Simulation summary

We ran DFT (r2SCAN) on Cu₂ZnGeSe₂Te₂ (Fmm2, No. 42) and found that its calculated electronic band gap is 0.00 eV.
When ordered Nb₂W₀.₅Mo₀.₅ (P3̄m1, No. 164) is calculated with optB86b-vdW, the calculated electronic band gap is 0.00 eV.
We ran GFN1-xTB (tight binding) on ordered Sn₀.₁₂₅Si₀.₈₇₅ (P3m1, No. 156) (+3.6% (0001) biaxial strain, out-of-plane dimension fixed) and found that its calculated electronic band gap is 0.25 eV.
We ran DFT (r2SCAN) on Mn4Ru2AlGa5 (I4mm) (remark: not the ground state) and found that its calculated electronic band gap is 0.00 eV.
We ran DFT (r2SCAN) on beta-TaNO (P2₁/c, No. 14) (under biaxial strain of -0.8% in the (010) plane) and found that its calculated electronic band gap is 2.27 eV. When unstrained TaNO (P21/c) is measured, the band gap is 2.4 eV.
We ran DFT (PBEsol) on InGa2P3 (P3m1) (+0.8% biaxial strain in the (0001) plane) and found that its calculated electronic band gap is 0.89 eV.
We ran hybrid DFT (HSE06) on LaYInAl (Imm2, No. 44) and found that its calculated electronic band gap is 0.00 eV.
When BiAlSb₂S₆ (R3m, No. 160) is calculated with HSE06+D3(BJ), the calculated electronic band gap is 0.97 eV.
We ran hybrid DFT (HSE06) on YNi₃Zn₂ (Cmmm, No. 65) and found that its calculated electronic band gap is 0.00 eV.
When Heusler MgSnNi₂ is calculated with SCAN, the calculated electronic band gap is 0.00 eV.
When In₂Al₂P₃As (R3m, No. 160) (under uniaxial strain of +1% in the [0001] direction) is calculated with hybrid DFT (HSE06), the calculated electronic band gap is 1.56 eV.
When LaY₃ (P6̄m2, No. 187) (using the LaSc₃ cell parameters) is calculated with hybrid DFT (HSE06), the calculated electronic band gap is 0.00 eV.
We ran hybrid DFT (HSE06) on Zr₈Pt₂AgAu (I4/mmm, No. 139) (-2.4% (100) biaxial strain, out-of-plane dimension fixed) and found that its calculated electronic band gap is 0.00 eV.
When ordered Mg₀.₆Zn₀.₄Se (I4̄m2, No. 119) is calculated with M05, the calculated electronic band gap is 4.15 eV.
We ran HSE03 on ScPdCu (Cmcm, No. 63) and found that its calculated electronic band gap is 0.00 eV.
We ran HSE12s on Sc2NiAg (P4/mmm) and found that its calculated electronic band gap is 0.00 eV.